| crystal | space group | theory | ratio of absorption cross-section to particle volume for a small sphere suspended in water at wavelengths of 400 to 700 nm [μm²/μm³] | ratio of absorption cross-section to particle volume for a small sphere suspended in water at wavelengths of 700 to 1350 nm [μm²/μm³] |
|---|---|---|---|---|
| ZrPd2Ag | Pmmn | r2SCAN | 12 | 6.9 |
| La2AgAl6Si4 | R-3m | r2SCAN | 11 | 5.9 |